{"formula": "zinc-blende GaP", "sg": "F-43m", "case": "interstitial O, charge -2", "xc": "r²SCAN", "distance from O to Ga (the 4 nearest Ga) [Å]": 2.04, "stretching force constant between O and Ga (the 4 nearest Ga) [eV/Å²]": 2.7, "distance from O to P (the 6 nearest P) [Å]": 2.87, "stretching force constant between O and P (the 6 nearest P) [eV/Å²]": 2.9}